First-principles data

compound, space group, case, theory, remark, result
ordered Cd0.25Zn0.75Te, R3m, +3% [11-20] uniaxial strain, GGA-PBEsol, -, frequency of the lowest Γ-point optical mode (negative values denote imaginary frequencies) 27.49 cm^-1
ordered Zn0.5Cd0.25Hg0.25S0.75Se0.25, Pm, "(001) biaxial strain, ε = +1.2%", LDA, -, theoretical electronic band gap 0.35 eV
CdTlAsSe, R3m, -, HSE06, doubtful: it includes the strain energy of another functional's geometry, ΔHf -0.32 eV per atom
Ni2Al, Cmc21, at 10 GPa, LDA, -, volume per atom 10.6 Å³/atom